| formula | symmetry | system | functional | mean nearest-neighbour distance [Å] | Ca-site bond length averaged over the 6 nearest neighbours [Å] |
|---|---|---|---|---|---|
| Ca2RbO6At | R-3, No. 148 | using the RbSr2O6At cell parameters | r2SCAN | 2.171 | 2.426 |